{"compound": "Sr3PtGa3Ge2", "space_group": "#189", "method": "DFT (r2SCAN)", "volume [Å³/atom]": 22.8}
{"compound": "Ti3Zn2O", "space_group": "P4132", "system": "Cu substituting for Zn, 1 in 8", "method": "DFT (LDA)", "remark": "doubtful: it includes the strain energy of another functional's geometry", "ΔE_sub [eV]": 0.34}
{"compound": "V2Ni13", "space_group": "#2", "system": "neutral missing vanadium atom (Va_V), 30-site supercell", "method": "DFT-PBEsol", "DOS within ~0.4 eV of EF [states/eV per atom]": 1.473, "spin polarization ratio near the Fermi energy [%]": -18.21, "net spin magnetic moment per cell [μB]": 4.79, "maximum atom-resolved spin moment [μB]": 0.427}
{"compound": "Hf4Ti2CN5", "space_group": "#156", "system": "neutral missing hafnium atom (v_Hf) (site 4 of 4), 48-atom supercell, elemental reference states", "method": "r²SCAN+SOC", "remark": "doubtful: it includes the strain energy of another functional's geometry", "defect formation enthalpy ΔHf [eV]": 5.09}
{"compound": "(010)-oriented Mn2Co3Si surface", "space_group": "#65", "system": "11.9 Å thick", "method": "hybrid DFT (HSE06)", "calculated Eg [eV]": 0.00}
{"compound": "ordered Ta0.75Nb0.25W", "space_group": "#107", "method": "PET-OMat-S (machine-learned potential)", "volume [Å³/atom]": 17.1}
{"compound": "TiTa2Si2Ge4", "space_group": "C2", "method": "DFT (r2SCAN)", "volume [Å³/atom]": 15.4}
{"compound": "TaW2SnS8", "system": "Se substituting for S (next to 3 W) in a sheet, 1 in 32", "method": "DFT (r2SCAN)", "ΔE_sub [eV]": 0.42}